First-principles data

| compound | system | functional | remark | net Rh deposition per ALD cycle at 200 °C [atoms/nm²] | net Rh deposition per ALD cycle at 300 °C [atoms/nm²] | net Rh deposition per ALD cycle at 400 °C [atoms/nm²] |
|---|---|---|---|---|---|---|
| thermal ALD of Rh on Rh(211) from Rh(C2H4)2(acac), then O3 | doses: 10 Pa for 2 s then 100 Pa for 10 s, with 5 s purges, acac: acetylacetonate | a mean-field microkinetic model on r2SCAN+rVV10//rev-vdW-DF2 (worse than guessing on published processes) | this model missed its lab check; every site acts as a step edge in the model; the model has no sink for the precursor's carbon, so any that stays limits growth; saturation is unsure, as dense layers rebuild the surface; the slab's lower magnetic state isn't used; self-limited growth | 2.3 | 3.5 | 3.3 |